Cu2ZnGeTe3S in Cm by r²SCAN+rVV10 → magnetic moment 0.00 μB per atom
TlPt2Se3 in P-3m1 by Boltzmann equation in the hybrid HSE06 → relative coherence contribution to the lattice thermal conductivity at room temperature (BTE, HSE06) 6.16 %, κ_L,max/κ_L,min at room temperature (HSE06, BTE) 13.49, lattice thermal conductivity along the least conductive direction at room temperature (BTE, HSE06) 0.24 W/m-K, average fractional linewidth Γ/ω at room temperature from the HSE06 phonon BTE 1.79 %, Tr(κ_ph)/3 at room temperature at the HSE06 level 2.25 W/m-K
Sc2Fe3Al in P63/mmc by phonons alone in PBEsol, with the spins held in order, at 300 K → mean free path of conduction electrons at room temperature limited by lattice vibrations alone 2.8 nm, phonon contribution to the electrical resistivity at room temperature 119.07 μΩ-cm
stannite Cu2ZnSiTe4 in I-42m by HSE06 → κ_L along the highest-κ_L direction (HSE06, 300 K) 7.75 W/m-K